DFT results

Q: What does ωB97M-V/SMD//B3LYP-D4 give for the second transition state of HF2⁻-induced Ti-O bond cleavage, with NH4⁺ present, in the TiO2 cluster model Ti(OH)3-OTi(OH)3 in aqueous solution (3 further explicit waters, etchant at 1 mol/L, its parts already together, a path on which the metal first binds the new group; at this point: Ti-F forms)?
A: The Wiberg index of the scissile Ti–O bond to the leaving group is 0.70.

Task: estimate the ωB97M-V/SMD//B3LYP-D4 result for the first transition state in the aqueous cleavage of the Ti-O bond of Ti(OH)2F-OTi(OH)3 (a cluster model of TiO2) by F⁻ (3 further explicit waters, etchant at 1 mol/L, a path on which the metal first binds the new group; at this point: Ti-F forms).
Answer: Wiberg index of the scissile Ti–O bond to the leaving group 1.15 and Ti-F WBO (bond being formed) 0.07